{"formula": "(1 0 0) SrBiO2Br surface", "sg": "Cmcm", "case": "11.7-Å-thick slab", "xc": "PBE", "surface energy [J/m2]": 0.78}
{"formula": "(1 1 0) NaScPd2 surface", "sg": "P4/mmm", "case": "4.6-Å-thick slab", "xc": "PET-OMAD-S (machine-learned potential)", "surface energy [J/m2]": 0.85}
{"formula": "SnSiO4", "sg": "P21212", "case": "(010) surface, 9.8 Å film", "xc": "r²SCAN", "surface energy [J/m2]": 1.12}
{"formula": "(1 1 0) rock-salt lithium hydride surface", "case": "5.7-Å-thick slab", "xc": "MACE-MPA-0 (machine-learned potential)", "surface energy [J/m2]": 0.90}
{"formula": "(1 1 1) fluorite-type platinum dialuminide surface", "case": "10.2-Å-thick slab", "xc": "PW91", "remark": "doubtful: it includes the strain energy of another functional's geometry", "surface energy [J/m2]": 1.16}
{"formula": "(0 1 0) CaAg surface", "sg": "Cmcm", "case": "5.7-Å-thick slab", "xc": "PW91", "remark": "doubtful: it includes the strain energy of another functional's geometry", "surface energy [J/m2]": 0.51}
{"formula": "(10-10) Pb2SnSeTe2 surface", "sg": "P-3m1", "case": "11.8-Å-thick slab", "xc": "r2SCAN+rVV10", "surface energy [J/m2]": 0.50}
{"formula": "(0 1 0) ordered Sn0.5Ge0.5O2 surface", "sg": "Cmmm", "case": "16.4-Å-thick slab", "xc": "PBEsol", "surface energy [J/m2]": 1.16}